Simulation summary

1. alpha-Al2O3 (R-3c), interstitial Ta, charge +2, spin 1/2, about Ci symmetry, nucleus: Al with 6 O at 1.80 to 2.01 Å, 2.9 Å from the atom with the most spin, mean of 2 alike: r2SCAN on HSE06 geometries (remark: this charge is never the stable one; the sign means little, as η is near 1) ²⁷Al C_Q -3.15 MHz
2. single Co atom adsorbed on the Ir(111) surface at 1/4 ML Cl coverage: DFT-PBEsol (remark: the same calculation in r2SCAN+rVV10 missed its lab check on metal adatoms; the added element's arrangement is assumed) adatom adsorption energy E_ads (gas-phase atom as zero, negative if bound) -5.505 eV
3. Al₃Ir (P6₃/mmc), free-standing 0.39 nm thick (0001) film, 3 atomic layers thick, Al outermost and Al/Ir second on each side, 1.32 Å apart before relaxation, current in the [11̄00] direction at 300 K: PBEsol + non-self-consistent spin-orbit coupling on rescaled r2SCAN geometries (remark: not checked against measurements; run without spin, though it may be magnetic) ballistic conductance per unit width at E − E_F = -0.2 eV 2.22 G₀/nm, ballistic conductance per unit width at E − E_F = -0.1 eV 2.41 G₀/nm, ballistic conductance per unit width at E − E_F = +0.1 eV 4.25 G₀/nm, ballistic conductance per unit width at E − E_F = +0.2 eV 4.17 G₀/nm
4. ligand-transfer intermediate in the gas-phase reaction Ti(CH₃)Cl₃ + Al(C₂H₅)₃ → Ti(C₂H₅)(CH₃)Cl₂ + Al(C₂H₅)₂Cl, S = 0, new bonds formed and old bonds not yet broken: PW6B95-D3(BJ)//ωB97X-D3(BJ) (remark: not checked against measurements) enthalpy relative to the separated reactants at 298 K -58.4 kJ mol⁻¹
5. hydroxylated monoclinic HfO₂(001) (bridging OH density 7.6 nm⁻²), band of the antisymmetric Hf-O stretch of O bonded to three Hf (mixed with the symmetric Hf-O stretch of OH bonded to two Hf; the 3rd highest in wavenumber of 3 such; one mode per cell) at the reacting site after the step O-H* + HfCl4 → O-HfCl3* + HCl, A_cell = 1.1 nm²: DFT-PBEsol (remark: not checked against measurements; the product may have lower forms; less sure, as it couples to atoms that were held) per-cell infrared absorption intensity for light polarized normal to the surface 0.3 km/mol
6. BN (F-43m), Ti on B's site, charge 0, spin 1/2, about D2d symmetry, nucleus: N with 3 B at 1.52 to 1.53 Å and 1 Ti at 1.85 Å, 1.85 Å from the atom with the most spin, mean of 4 alike: PBEsol on HSE06 geometries isotropic hyperfine parameter A_iso of ¹⁴N -3.26 MHz, ¹⁴N anisotropic hyperfine constant b (A∥ = a + 2b) 0.54 MHz, quadrupolar coupling constant C_Q for nitrogen-14 -2.54 MHz, net spin within the atom's Voronoi cell 0.018 electrons
7. amorphous In-Ga oxide (In:Ga = 1:5), Ga atom (bonded to 5 O; 2.75 Å from the defect) at an O vacancy (charge 0; the missing O was bonded to 3 Ga; nearest metals Ga at 1.4 Å, Ga at 1.7 Å, Ga at 2.8 Å, Ga at 3.1 Å and Ga at 3.3 Å): HSE06 on r2SCAN geometries (remark: such values missed their lab check; a learned potential made the glass; includes a lasting rearrangement of the glass) nuclear quadrupole coupling constant C_Q of ⁷¹Ga 9.7 MHz
8. the gas-phase ion-pair formation e⁻ + CoCp(vtms) → Co(vtms)⁺ (rearranged) + Cp⁻ + e⁻, vtms: vinyltrimethylsilane: PBE0-D3(BJ)//ωB97X-D3(BJ) (remark: not checked against measurements) 0 K thermochemical limit for the reaction 7.74 eV
9. Ru(CO)₂ adsorbed on Ru(0001) with an O precoverage of 11.8 nm⁻², lateral cell area: 1.02 nm²: rev-vdW-DF2 (remark: this method missed its lab check on clean surfaces; a ligand is bound by another atom than usual) change in adsorption energy relative to the clean surface (positive = weaker binding) 1.37 eV
10. the reaction MoCl5* + SiCl3* → MoCl4* + SiCl4* on Mo/Si-terminated tetragonal MoSi2(110): optB88-vdW//rev-vdW-DF2 (remark: this method puts whole depositions too far uphill) energy change of the surface reaction, each species adsorbed on its own -0.10 eV
11. MgZnO₂ (Pmc21) with 6.25% of the Mg sites occupied by Al (1.3×10²¹ cm⁻³), ordered alloy, neutral dopants in a periodic supercell, undoped r2SCAN lattice parameters, without SOC: TASK on r2SCAN geometries (remark: the same calculation in HSE06 missed its lab check) calculated ΔE_g (undoped host, same electron density, jellium background) -0.095 eV, shift of the absorption edge to higher energy in the dopant-free host with the same number of extra electrons in jellium 0.948 eV, m*_opt (undoped host + jellium, same electron concentration) 0.512 m₀, unscreened Drude plasma energy with the dopants replaced by jellium at the same free-electron density 1.89 eV
12. inward diffusion of H at the Al-terminated NiAl(100) surface, 1.5 H atoms/nm², from its most stable site up to 2.15 Å deep to that 2.15 to 4.3 Å deep: r2SCAN+rVV10 on rescaled rev-vdW-DF2 geometries (remark: not checked against measurements) energy barrier for the entire pathway, neglecting zero-point vibrational energy 0.50 eV